Zr2Nb2Pb2C3 in P-3m1, spin polarisation off; r2SCAN+rVV10; density 8.91 g/cm³; cohesive energy 6.71 eV/atom; states at Fermi level 0.316 per eV per atom